Computed values

r²SCAN+rVV10//rev-vdW-DF2 gives BH2Cl on Ru(0001) (remark: the same calculation in rev-vdW-DF2 missed its lab check on binding energies) a harmonic free energy of adsorption at 10 Pa (200 °C) of -1.76 eV, a harmonic free energy of adsorption at 10 Pa (300 °C) of -1.50 eV and a harmonic free energy of adsorption at 10 Pa (400 °C) of -1.24 eV.

rev-vdW-DF2 gives CH4 on Mo(110) (remark: this method missed its lab check on binding energies) a harmonic free energy of adsorption at 10 Pa (200 °C) of 0.65 eV, a harmonic free energy of adsorption at 10 Pa (300 °C) of 0.79 eV and a harmonic free energy of adsorption at 10 Pa (400 °C) of 0.93 eV.